| Compound | Case | Functional | Remark | Energy relative to AbBcBbA BaAcAaB stacking [meV per unit cell] | Vertical distance between the nearest atomic planes of adjacent layers [Å] | out-of-plane potential difference (top minus bottom, in vacuum) [mV] |
|---|---|---|---|---|---|---|
| antiparallel bilayer of WSi2N4 on MoSi2N4 with its upper layer shifted 5/12 of the cell's long diagonal from AbBcBbA AcCbCcA stacking | sites lettered from the bottom, anions in capitals, strained to a common lattice, AbBcBbA BaAcAaB is at 1/3 | r2SCAN+rVV10 | not checked against measurements | 14.12 | 2.974 | 0.8 |